Compound; Case; Theory; Remark; Lower limit of log10 of the uptake-rate ratio W(110)/Si₃N₄ at 250 °C; Lower limit of log10 of the uptake-rate ratio W(110)/Si₃N₄ at 350 °C; Upper limit of log10 of the uptake rate on W(110) over that on Si₃N₄ at 250 °C; Upper limit of log10 of the uptake rate on W(110) over that on Si₃N₄ at 350 °C
uncovered W(110) vs. NH₂/NH-terminated amorphous Si₃N₄ (4.3 and 4.3 per nm² respectively); "initial uptake of bis(cyclopentadienyl)dimethylhafnium after the inhibitor aniline (100 Pa; a layer with a one-molecule gap in each cell wherever it stays), precursor at 10 Pa"; transition-state theory on r2SCAN+rVV10 (no better than guessing on published processes); "this method missed its lab check on sticking probabilities; first steps on ideal surfaces, not a film's selectivity; one patch of a glass that a learned potential made; the limits are for a further step that takes 1 s or no time; the slab has a lower form; this approach missed its lab check on selectivity; uptake on W(110) is rough"; 1.6; -0.8; 7.9; 7.7